First-principles data

| Crystal | System | Functional | Remark | QCC C_Q for Zn-67 [MHz] |
|---|---|---|---|---|
| amorphous indium gallium zinc oxide with an atomic ratio of In:Ga:Zn = 1:3:6 | Zn atom (bonded to 4 O; 3.61 Å from the defect) at an O vacancy holding one H (charge +1; as H on metal; the missing O was bonded to 1 Ga and 3 Zn; nearest metals Zn at 1.6 Å, Ga at 2.3 Å, Zn at 2.5 Å, Ga at 3.0 Å and Zn at 3.2 Å) | LAK on r2SCAN geometries | such values missed their lab check; a learned potential made the glass; the sign means little, as η is near 1 | 15.1 |